Calculated properties

We ran DFT-PBEsol on Ba$_\text{i}$[0] in tetragonal Ba$_{2}$NiO$_{4}$ (No. 139) (35 atoms/cell) and found that its electronic density of states near the Fermi level (within about 0.4 eV) is 0.673 states/eV per atom.
When monoclinic CsLiHgSe$_{2}$ (No. 12) is calculated with DD-PBE0, the computed largest gap near E$_{F}$ is 3.420 eV and the computed E$_{gap}$ (HOMO-LUMO) is 3.420 eV.
We ran hybrid DFT (HSE06) on a (11$\bar{2}$0)-oriented trigonal HgAlSCl surface (No. 156) (thickness t = 9.1 Å) and found that its CBM depth below vacuum is 3.28 eV.
We ran PET-OMat-S (machine-learned potential) on a neutral Se vacancy (next to 4 Hg) in Cd3Hg3S4Se2 (P3m1) (36-atom cell, from the pure elements) and found that its formation energy is 1.46 eV.
We ran hybrid DFT (HSE06) on triclinic AgC$_{2}$N$_{2}$H$_{4}$S (No. 2) and found that its computed largest gap near E$_{F}$ is 4.364 eV and its computed E$_{gap}$ (HOMO-LUMO) is 4.364 eV.
We ran GW (G0W0@r2SCAN) on rhombohedral barium sulphide (BaS) (No. 166) (at a (111) biaxial strain of +0.8%) and found that its computed largest gap near E$_{F}$ is 3.355 eV and its computed E$_{gap}$ (HOMO-LUMO) is 3.355 eV. Measurements on unstrained BaS (rock salt, Fm-3m) find a band gap of 3.78 eV (indirect).
When a (110)-oriented cubic K$_{2}$NaCrH$_{6}$ surface (No. 225) (thickness t = 8.5 Å) is calculated with DFT-PBEsol, the CBM depth below vacuum is 2.58 eV.
When Zr$_\text{Hf}$ in orthorhombic HfPd$_{2}$Cu (No. 59) (1 out of 8) is calculated with SevenNet-l3i5 (machine-learned potential), the ΔE$_{sub}$ is 0.14 eV.
When Sr$_\text{Cs}$ (5-fold site) in triclinic Cs$_{3}$MnO$_{3}$ (No. 1) (1 out of 12) is calculated with r2SCAN+rVV10, the net spin magnetic moment per cell is 1 μB and the maximum spin magnetic moment on a single atom is 3.228 μB.
We ran DFT-PBEsol on V$_\text{N}$[0] in tetragonal La$_{2}$NiN$_{2}$ (No. 139) (25-atom supercell, referenced to the pure elements) and found that its formation energy is 3.01 eV.
When a (100)-oriented orthorhombic ordered Hf$_{0.5}$Ti$_{0.5}$NiSi surface (No. 31) (thickness t = 7.4 Å) is calculated with TM, the vacuum work function is 4.45 eV.
We ran SevenNet-0 (machine-learned potential) on V$_\text{Ge}$[0] (site 4 of 10) in monoclinic SnGe$_{10}$Si (No. 8) (36-atom supercell, referenced to the pure elements) and found that its formation energy is 1.14 eV.
We ran DFT-PBEsol on a (010)-oriented orthorhombic MoRu$_{3}$Ni$_{2}$ surface (No. 38) (thickness t = 4.0 Å) and found that its net spin moment is 0.15 μB per atom.
We ran PET-OMat-S (machine-learned potential) on tetragonal MnFe$_{4}$Pt$_{2}$Ni$_{3}$ (No. 99) and found that its shear modulus (VRH average) is 77.77 GPa, its VRH Young's modulus is 167.4 GPa, its elastic stiffness c11 is 181.9 GPa, its elastic stiffness c12 is -61.95 GPa, its elastic stiffness c13 is 56.41 GPa and its elastic stiffness c33 is 181.1 GPa.
When Cl$_\text{O}$ (site 3 of 4) in orthorhombic Ca$_{3}$Mn$_{2}$O$_{7}$ (No. 36) (1 out of 28) is calculated with PBEsol+DMFT (remark: not the ground state), the maximum PM-phase persistent d-shell moment is 3.094 μB and the instantaneous d-shell moment (maximum over sites) is 3.293 μB.
We ran DFT (r2SCAN) on a (11$\bar{2}$0)-oriented rhombohedral MgYPt$_{4}$Al$_{2}$ surface (No. 166) (thickness t = 10.7 Å) and found that its vacuum work function is 4.35 eV.